{"compound": "FeIr6Al", "space_group": "P4/mmm, no. 123", "system": "parallel spins", "method": "PBEsol", "DOS within ~0.4 eV of E_F [states/eV per atom]": 0.965, "spin polarisation of the electronic states near the Fermi level [%]": 15.05, "largest local magnetic moment (spin contribution) [μ_B]": 2.298}
{"compound": "Ti6Si2BC", "space_group": "C2/m, no. 12", "system": "(001) plane strained biaxially by +2%", "method": "LDA", "DOS within ~0.2 eV of E_F [states/eV per atom]": 0.726}
{"compound": "AgSn2InTe4", "space_group": "Cmmm, no. 65", "method": "PET-OMAD-S (machine-learned potential)", "average volume per atom [Å^3/atom]": 28}
{"compound": "zinc metasilicate", "space_group": "Ibam, no. 72", "system": "uniaxial strain ∥ [001]: -1%", "method": "PBEsol", "⟨ε_∞⟩": 2.712, "zero-frequency electronic refractive index (directional average)": 1.647, "expt.": "unstrained ZnSiO3 (amorphous): refractive index = 1.65 (at 589 nm)"}
{"compound": "Lu3S4", "space_group": "I-43d", "method": "MACE-MPA-0 (machine-learned potential)", "v_L (polycrystal) [km/s]": 3.978, "shear sound speed (polycrystalline) [km/s]": 2.107, "elastic Debye temperature θ_D [K]": 261.4}
{"compound": "manganese(III) sulfide", "space_group": "R-3c, no. 167", "system": "(0001) plane strained biaxially by -1%", "method": "PBEsol+DMFT", "largest screened d-shell local moment in the paramagnetic phase [μ_B]": 2.084, "instantaneous d-shell moment (maximum over sites) [μ_B]": 2.659}
{"compound": "Cd2Zn2Se3Te", "space_group": "P3m1, no. 156", "method": "BEEF-vdW", "ΔH_f [eV/atom]": -0.6}
{"compound": "Ti3Sn", "space_group": "Cmcm, no. 63", "system": "pressure: 4 GPa", "method": "LDA", "average volume per atom [Å^3/atom]": 16}